Calculated properties

| Crystal | Symmetry | Functional | Result |
|---|---|---|---|
| SrMg4Sn3 | P4/mmm, No. 123 | r2SCAN | fraction of incident sunlight absorbed by an opaque specimen 51 %; daylight transmission at 10 nm thickness 15 %; bandwidth of hyperbolic dispersion 0.00 eV; average interband contribution to Im(ε) in the 800–2500 nm range 4.8 |
| Ca2Mn2O7 | P-1, No. 2 | r2SCAN+U shifted to the HSE06 gap | refractive index (589 nm, 22° from c) 2.16; refractive index n at 12° from [010] (λ = 589 nm) 2.21; refractive index at 589 nm in a direction 43° from the a axis 2.23 |
| La3Pt2Ge3 | Cmcm, No. 63 | r2SCAN | nearest-neighbour Ge–Ge distance 2.49 Å; d_NN(Pt–Ge) 2.55 Å; d_NN(La–Pt) 3.09 Å; d_NN(La–Ge) 3.15 Å |
| CaLa2Pd4Sb3 | P-4m2 | r2SCAN | average interband contribution to Im(ε) in the 800–2500 nm range 22 |
| LiNpVO6 | P-1 | r2SCAN+U | distance to the convex hull 0.0 meV atom⁻¹; ρ_calc 4.99 g/cm3 |
| C15H22O3 | P1, No. 1 | r2SCAN+rVV10 | E_form -0.26 eV atom⁻¹ |
| K2NiI2Br2 | Fmmm | r2SCAN+U+rVV10 | d_NN(Ni–Br) 2.46 Å; d_NN(Ni–I) 2.68 Å; d_NN(K–Br) 3.30 Å |
| SrAu6Ge | R-3m, No. 166 | r2SCAN | electric field gradient V_zz at Sr -5.61 ×10²¹ V/m²; electric field gradient asymmetry η at the strontium nucleus 0.00; magnitude of the Sr quadrupole coupling constant 41.4 MHz; highest Sr NQR frequency 6.90 MHz; electric field gradient V_zz at Ge 13.9 ×10²¹ V/m²; electric field gradient asymmetry η at the germanium nucleus 0.00 |
| FeSnF4 | C2/c, No. 15 | HSE06 | computed smallest valence-to-conduction band separation at the same k-point 2.43 eV; computed electronic band gap E_g with SOC included 2.41 eV |
| Zr4AlN2 | Cmcm, No. 63 | r2SCAN | average Zr Bader charge 1.34 e; average Al Bader charge -1.43 e; average N Bader charge -1.95 e |
| TlCeMgBr6 | P-31c, No. 163 | r2SCAN+U shifted to the HSE06 gap | refractive index for 589 nm light polarised normal to the c axis 1.77; c-axis refractive index at 589 nm 1.75 |
| gallium bismuthide (GaBi) | C2/m, No. 12 | r2SCAN+rVV10 | magnitude of the Bi quadrupole coupling constant 157 MHz; highest Bi NQR frequency 24.9 MHz |
| Sc3PdGa2AlGe2 | Amm2, No. 38 | r2SCAN | imaginary part of the dielectric constant due to interband transitions at 0.5 eV 44; imaginary part of the dielectric constant due to interband transitions at 0.75 eV 18; imaginary part of the dielectric constant due to interband transitions at 1 eV 26; imaginary part of the dielectric constant due to interband transitions at 1.25 eV 25; imaginary part of the dielectric constant due to interband transitions at 1.5 eV 22; imaginary part of the dielectric constant due to interband transitions at 2 eV 23 |
| Ca2Au3Ga2 | C2/m, No. 12 | r2SCAN | imaginary part of the dielectric constant due to interband transitions at 0.5 eV 71; imaginary part of the dielectric constant due to interband transitions at 0.75 eV 46; imaginary part of the dielectric constant due to interband transitions at 1 eV 27; imaginary part of the dielectric constant due to interband transitions at 1.25 eV 27; imaginary part of the dielectric constant due to interband transitions at 1.5 eV 27; imaginary part of the dielectric constant due to interband transitions at 2 eV 18 |
| C7H6ClNO | P21/c | r2SCAN+rVV10 | hole effective mass at 23 degrees from the direction perpendicular to the bc plane 3.5 m0; hole effective mass along a direction 7° from [10−1] 9.3 m0 |
| Y8GaSb3Te4 | R-3m, No. 166 | r2SCAN+rVV10 | cell volume per atom 29.0 Å3/atom |
| La3WO6Cl3 | P6_3/m, No. 176 | r2SCAN | n(O 2p) per atom summed over filled states 4.8; occupied O 2p band center relative to the valence band maximum -2.01 eV; n(Cl 3p) per atom summed over filled states 5.4; occupied Cl 3p band center relative to the valence band maximum -1.53 eV |
| Ho3NiGe2 | Pnma | r2SCAN | electric field gradient V_zz at Ni 7.95 ×10²¹ V/m²; electric field gradient asymmetry η at the nickel nucleus 0.41; magnitude of the Ni quadrupole coupling constant 31.1 MHz; highest Ni NQR frequency 16.0 MHz |
| Sc3Ag2In | P4/mmm, No. 123 | r2SCAN | electric field gradient V_zz at Ag 2.42 ×10²¹ V/m²; electric field gradient asymmetry η at the silver nucleus 0.00; electric field gradient V_zz at In -5.86 ×10²¹ V/m²; electric field gradient asymmetry η at the indium nucleus 0.00; magnitude of the In quadrupole coupling constant 109 MHz; highest In NQR frequency 18.2 MHz |
| CuMnSe2 | P-4m2, No. 115 | r2SCAN | cell volume per atom 22.2 Å3/atom |
| Ba3As2P4O16 | C2/c, No. 15 | r2SCAN | computed smallest valence-to-conduction band separation at the same k-point 5.01 eV |
| LaRh6Sb4 | P-6m2, No. 187 | r2SCAN | intraband plasma frequency 2.56 eV; √⟨v_F²⟩ 3.05 ×10⁵ m/s; ρλ 25.0 ×10⁻¹⁶ Ω m²; smallest intraband plasma frequency 2.38 eV; maximum plasma frequency 2.87 eV; ρ_0λ along the best axis 20.5 ×10⁻¹⁶ Ω m² |
| FrLi2Bi | Pmmn, No. 59 | r2SCAN+rVV10 | E(VB) − E(VB−1) 0.21 eV |
| NaPuS2 | R-3m, No. 166 | HSE06 | computed smallest valence-to-conduction band separation at the same k-point 2.32 eV |